| Crystal | Case | Theory | Remark | Result |
|---|---|---|---|---|
| oxygen vacancy (V_O) close to the interface between amorphous La2O3 and amorphous HfO2 | 3.5 Å into the amorphous La2O3 from interface 1, at a site bonded to 4 La | HISS | one site in one model; a metastable level in HSE06; the glass itself may hold the carrier; the defect moves or rebonds away from this site; includes a wider rearrangement of the stack; not converged with the cell's size; a lower structure may be missing; the same calculation in HSE06 missed its lab check | (+2/+1) charge transition level above the VBM of amorphous La2O3 4.89 eV |
| V_O with 2 N substituting for 2 adjacent O, near the amorphous La2O3/amorphous SiO2 interface | 0.5 Å into the amorphous La2O3 from interface 1 | DFT-HSE06 | one site in one model; involves a charge at which the stack's own anions bond to each other; this method missed its lab check | (+3/+2) charge transition level above the VBM of amorphous La2O3 0.10 eV; (+2/0) charge transition level above the VBM of amorphous La2O3 1.33 eV |